First-principles data

H⁻ formation from gaseous SiHF2Cl by electron-induced ion-pair dissociation, leaving SiF2Cl⁺ by B2GP-PLYP-D3(BJ)//ωB97X-D3(BJ) (remark: not checked against measurements) -> 0 K thermochemical threshold energy 12.08 eV
gas-phase dissociative ionization e⁻ + SiH(NsBu2) → Si(NsBu2)⁺ + H + 2 e⁻ by B2GP-PLYP-D3(BJ)//ωB97X-D3(BJ) (remark: not checked against measurements) -> 0 K thermochemical threshold energy 8.90 eV
gas-phase dissociative ionization e⁻ + (SiMe2OMe)2O → (CH3)2SiOSi(CH3)2OCH3⁺ (rearranged) + OCH3 + 2 e⁻, parent molecule: 1,3-dimethoxytetramethyldisiloxane by PBE0-D3(BJ)//ωB97X-D3(BJ) (remark: not checked against measurements) -> 0 K thermochemical threshold energy 9.72 eV
the gas-phase dissociative ionization e⁻ + Hf(SH)3 → Hf(SH)2 + SH⁺ + 2 e⁻ by PBE0-D3(BJ)//ωB97X-D3(BJ) (remark: not checked against measurements) -> 0 K thermochemical threshold energy 14.35 eV
gas-phase reaction e + HC3N → CN⁺ + C2H + 2e, parent molecule: cyanoacetylene by B2GP-PLYP-D3(BJ)//ωB97X-D3(BJ) (remark: this method's mean absolute error is over its lab check's limit) -> 0 K thermochemical threshold energy 20.87 eV
gas-phase ion-pair formation e⁻ + SiMe(OH)2 → SiMe(OH)⁺ + OH⁻ + e⁻ by PBE0-D3(BJ)//ωB97X-D3(BJ) (remark: not checked against measurements) -> 0 K thermochemical threshold energy 10.39 eV
gas-phase dissociative electron attachment e⁻ + TaF4(NHMe) → TaF3(NHMe) + F⁻ by r²SCAN-D4//ωB97X-D3(BJ) (remark: not checked against measurements) -> 0 K thermochemical threshold energy 3.06 eV
gas-phase dissociative ionization e⁻ + EtCOOH → CH3CH2CO⁺ + OH + 2 e⁻, parent molecule: propionic acid by r²SCAN-D4//ωB97X-D3(BJ) -> 0 K thermochemical threshold energy 11.39 eV
Br⁺ fragment ion production via e⁻ + ZrClBr2 → ZrClBr + Br⁺ + 2e⁻ in the gas phase by B2GP-PLYP-D3(BJ)//ωB97X-D3(BJ) (remark: not checked against measurements) -> 0 K thermochemical threshold energy 16.32 eV
RhHCl + H⁻ channel of DEA to gaseous RhH2Cl by B2GP-PLYP-D3(BJ)//ωB97X-D3(BJ) (remark: not checked against measurements; a species has a lower, rearranged form) -> 0 K thermochemical threshold energy 2.21 eV
Cl-loss channel forming GeBr⁻ in DEA to gaseous GeClBr by CCSD(T)//ωB97X-D3(BJ) (remark: not checked against measurements) -> 0 K thermochemical threshold energy 2.57 eV
gas-phase dissociative electron attachment e⁻ + Hf(MeCp)(NMe2)3 → Hf(MeCp)(NMe2)2 + NMe2⁻ by B2GP-PLYP-D3(BJ)//ωB97X-D3(BJ) (remark: not checked against measurements) -> 0 K thermochemical threshold energy 3.53 eV